Zr2Pt2Ga in C2/c, (010) surface, 5.6 Å film / r²SCAN / mean NN distance 2.625 Å / film thickness (nucleus to nucleus) 3.948 Å / closest atom–atom distance 2.525 Å
(101̄0) rhombohedral AgPt₃Ca₄ surface in R3̄m, t_film = 7.1 Å / PBEsol / density of states N(E) averaged over approximately E_F ± 0.2 eV 0.309 states/eV per atom
BaTiO3 in C2221, Rb substituting for Ba (site 2 of 2), 1 in 6 / r2SCAN+D3(BJ)-ATM / calculated largest energy gap near the Fermi level 1.431 eV / calculated ε(lowest unoccupied) − ε(highest occupied) 0.670 eV; vs lab value: undoped BaTiO3 (P4mm): band gap = 3.1 eV (bulk)
(010) monoclinic WBaN₃ surface in C2/m, t_film = 5.8 Å / vdW-DF-cx / ionization energy 2.33 eV
Zr6CuAs2 in P-62m, (10-10) surface, 19.2 Å film / LDA / work function Φ 3.91 eV
tetragonal Cu₂Ca₃ in P4/mbm / HSE06 / density of states N(E) averaged over approximately E_F ± 0.4 eV 0.567 states/eV per atom
tetragonal GaInPd₉Ta in I4/mmm / PBEsol / heat of formation -0.51 eV atom⁻¹
tetragonal Al₄Ti₂Sc in I4/mmm, hafnium dopant on a titanium site (HfTi), 1-in-8 replacement / r2SCAN+SOC / density of states N(E) averaged over approximately E_F ± 0.4 eV 0.809 states/eV per atom